FrBi<sub>4</sub>F<sub>13</sub> (I-4, #82) by r2SCAN+SOC -> valence spin splitting 23 meV, conduction spin splitting 14 meV
La6SnP2Se3 (C2/m) by r2SCAN+rVV10 -> resistivity times mean free path along worst axis 32.2 ×10⁻¹⁶ Ω m²
PdAu2Sn4 (C2/m), 119Sn Mössbauer spectrum by r2SCAN meta-GGA -> mean isomer shift against CaSnO3 or SnO2 2.27 mm/s
K<sub>2</sub>NaTlP<sub>2</sub> (Ibam, #72) by r2SCAN+rVV10 shifted to the HSE06 gap -> refractive index at long wavelengths 2.75, electronic permittivity 7.54, refractive index at 589 nm 3.51, birefringence at long wavelengths 0.216, birefringence at 589 nm 0.216, onset of direct absorption at 1 per μm 1.59 eV
MgAl<sub>2</sub>Si<sub>6</sub>O<sub>16</sub> (P1, #1) by r2SCAN meta-GGA -> electron mass (at 12° from a) 0.52 m_e, electron mass (at 19° from [011]) 0.54 m_e, electron mass (at 19° from [01−1]) 0.56 m_e
HfTaCu<sub>2</sub>Si<sub>4</sub> (P4mm, #99) by r2SCAN meta-GGA -> electrons per atom (filled shells, Si 3p) 2.9, band centre from the Fermi level (filled shells, Si 3p) -4.00 eV
HfFeGe (Pnma) by r2SCAN meta-GGA -> field gradient Vzz (Hf) -6.26 ×10²¹ V/m², field gradient's asymmetry (Hf) 0.19, quadrupole coupling size (Hf) 510 MHz, highest NQR line (Hf) 109 MHz, field gradient Vzz (Fe) 1.92 ×10²¹ V/m², field gradient's asymmetry (Fe) 0.74
Nb<sub>3</sub>Mn<sub>8</sub>Ga (P3m1, #156) by r2SCAN meta-GGA (remark: metallic, and in good metals electrons carry most of the heat) -> bulk over shear modulus 1.08, longitudinal sound speed 5.08 km/s, transverse sound speed 3.27 km/s, mean sound speed 3.59 km/s, Debye temperature 440 K, minimum lattice thermal conductivity 1.1 W/(m K)